HSE run on K2BaNb2O7 in I4/mmm finished: theoretical band gap E_g = 2.9 eV
r²SCAN+D4 run on lanthanum dioxycarbonate (La2O2(CO3)) in Cmcm finished: total magnetic moment per atom = 0.0 μB/atom